Computed values

| Formula | Space group | Case | Method | Remark | S$_{HR}$ in charge state +1, from the geometry of charge state +2 |
|---|---|---|---|---|---|
| alpha-quartz SiO$_{2}$ | P3$_{2}$21, #154 | pair made of fluorine on the oxygen site and a hydrogen interstitial defect (F$_\text{O}$–H$_\text{i}$), net spin 0 μB at charge +2 and 1 μB at charge +1, in a metastable form at charge +1 | r²SCAN | one charge is never the lowest (negative U); the pair isn't bound at some charges; one vibration describes it poorly; from an extrapolated curve; such values missed their lab check | 160 |